Computed values

* Zr₄S₃SeTe₄ (No. 156): rev-vdW-DF2 mean atomic volume 27.0 Å^3/atom
* TaNbO₅ (No. 25), +1% isotropic strain within the (001) plane: DFT-PBEsol conduction-band effective mass 0.55 m_e
* CoCu₅Sn₆ (No. 148): DFT-PBE unit-cell edge length a 7.123 Å, unit cell dimension c 15.43 Å, density ρ 8.004 g/cm^3, average nearest-neighbour interatomic distance 2.572 Å, smallest first-neighbour distance of copper 2.524 Å, d_max from Cu to its first coordination shell 2.757 Å
* TiSSe, atomically thin sheet: SCAN theoretical electronic band gap 0.89 eV